Calculated properties

- HgZn3Se3Te [P3m1], Br-for-Te substitution, on 1 of 4 sublattice sites: r2SCAN calculated gap between filled and empty levels 0.000 eV